DFT results

* clean In<sub>0.5</sub>Ga<sub>0.5</sub>As(110), C atom (bonded to O, and to Ga of the surface) of intact adsorbed CO, surface concentration Γ = 0.69 nm⁻²: r²SCAN+rVV10 (remark: the alloy is an ordered stand-in) d_C-O 1.13 Å, bond length between adsorbate C and surface Ga 2.19 Å, z coordinate relative to the highest non-hydrogen atom of the slab without adsorbate 1.1 Å
* pristine (-111) facet of m-ZrO<sub>2</sub>, C atom (bonded to O and Co, and to O of the surface) of intact adsorbed dicobalt hexacarbonyl tert-butylacetylene, surface concentration Γ = 0.75 nm⁻²: r²SCAN+rVV10 (remark: at best metastable, as a reacted form is lower) d_C-O 1.27 Å, d_C-Co 1.92 Å, bond length between adsorbate C and surface O 1.32 Å, z coordinate relative to the highest non-hydrogen atom of the slab without adsorbate 1.3 Å
* hydroxylated hexagonal La2O3(0001), with 10.0 OH per nm², C atom (bonded to O and 2 C, and to O of the surface) of intact adsorbed hexafluoroacetylacetone (enol), coverage 0.83 per nm²: r²SCAN+rVV10 (remark: one of several forms of this termination; the surface is metastable, as it has a lower form; a bond of the surface opens) d_C-O 1.43 Å, shortest C–C bond length 1.51 Å, largest bond length d(C–C) 1.55 Å, bond length between adsorbate C and surface O 1.38 Å, z coordinate relative to the highest non-hydrogen atom of the slab without adsorbate 1.2 Å